Simulation summary

6-atom Ru cluster on the bare m-WO₃(001) surface, lowest form found, unreacted with the surface; rev-vdW-DF2 (remark: the same calculation in r2SCAN+rVV10 missed its lab check; an atom lies within the surface); energy to detach one atom as an isolated adatom: 2.32 eV
rhombohedral Bi₂Te₃ (R3̄m, rhombohedral), La(Bi) defect, in the growth that favours it most, with chemical potentials relative to the elements of -4.02 eV for La and 0 eV for Bi; r²SCAN+rVV10 with HSE06 band edges (remark: not checked against measurements); formation energy with Fermi level at valence band top (charge 0): 0.55 eV; formation energy with Fermi level in mid gap: 0.55 eV
near-interface H_i at the GaAs(001)/pseudomorphic Al₀.₂₅Ga₀.₇₅As interface, 0.1 Å into the GaAs from interface 1, bonded to 1 As + 1 Ga at charge +1, bonded to 1 Ga at charge -1; HISS (remark: one site in one model; shallow levels aren't counted); stable charge with the Fermi level at the VBM of GaAs: 1 e; stable charge with the Fermi level at the CBM of GaAs: -1 e
vapor-phase LaCl₃(CO) splitting into neutral LaCl₃ and CO fragments; ωB97M-V//ωB97X-D3(BJ) (remark: not checked against measurements); bond dissociation energy at 0 K: 0.46 eV